Y2RuNi (Fm-3m) / r2SCAN / formation energy per atom: -0.4 eV atom⁻¹